Computed values

## La6SiSe3S2 (space group No. 12)
r2SCAN+rVV10 results
L* value: 55
CIELAB a*: 3
b* value: 2
C*: 4

## Ca4Zn3 (space group No. 166)
r2SCAN results
L* value: 82
CIELAB a*: 3
b* value: 12
C*: 12

## La2Ir4Ge3As (space group No. 115)
r2SCAN results
L* value: 73
CIELAB a*: 1
b* value: 2
C*: 2

## Ti9In2Ga (space group No. 123)
r2SCAN results
L* value: 80
CIELAB a*: 4
b* value: 8
C*: 9

## YbCo2Ge2 (space group No. 139)
r2SCAN results
L* value: 70
CIELAB a*: 8
b* value: -4
C*: 9

## Sr4MgGa2 (space group No. 166)
r2SCAN results
L* value: 77
CIELAB a*: -2
b* value: -5
C*: 6

## La8IrAl2 (space group No. 12)
r2SCAN results
L* value: 83
CIELAB a*: 0.00
b* value: 0.00
C*: 0.00

## MgRh3B (space group No. 38)
r2SCAN results
L* value: 80
CIELAB a*: -1
b* value: 2
C*: 2

## Zr4PdAs (space group No. 124)
r2SCAN results
L* value: 80
CIELAB a*: -1
b* value: 7
C*: 7

## Ba3Mg3In8 (space group No. 71)
r2SCAN results
L* value: 83
CIELAB a*: 0.00
b* value: -1
C*: 1

## Sr3Rh4Si4 (space group No. 217)
r2SCAN results
L* value: 71
CIELAB a*: 6
b* value: 2
C*: 7

## Ta12Cr (space group No. 166)
r2SCAN results
L* value: 82
CIELAB a*: 1
b* value: 5
C*: 5

## LaAu4As (space group F-43m)
r2SCAN results
L* value: 80
CIELAB a*: -7
b* value: 2
C*: 7

## chromium(III) nitride (space group No. 109)
r2SCAN results
L* value: 75
CIELAB a*: -1
b* value: 3
C*: 3

## Pd5As (space group No. 12)
r2SCAN results
L* value: 82
CIELAB a*: 0.00
b* value: 5
C*: 5

## Ca3Ni2Ge4 (space group No. 12)
r2SCAN results
L* value: 73
CIELAB a*: 2
b* value: 7
C*: 8

## ordered Mg0.125Zn0.875 (space group No. 225)
r2SCAN results
L* value: 95
CIELAB a*: 1
b* value: 4
C*: 4

## Sc5Ga4 (space group No. 12)
r2SCAN results
L* value: 73
CIELAB a*: 3
b* value: 5
C*: 6

## Ag2ZnBi (space group P4/mmm)
r2SCAN results
L* value: 88
CIELAB a*: -1
b* value: -3
C*: 3

## Ta4NiP (space group I422)
r2SCAN results
L* value: 76
CIELAB a*: 1
b* value: -1
C*: 2

## Ba2ZnGa5 (space group No. 63)
r2SCAN results
L* value: 78
CIELAB a*: -1
b* value: 0.00
C*: 1

## SrPd9Ga3 (space group C2/m)
r2SCAN results
L* value: 80
CIELAB a*: 1
b* value: 1
C*: 2

## NbW14Mo (space group No. 65)
r2SCAN results
L* value: 80
CIELAB a*: -1
b* value: 3
C*: 3

## Y5GaTe4 (space group No. 87)
r2SCAN+rVV10 results
L* value: 64
CIELAB a*: -1
b* value: 5
C*: 6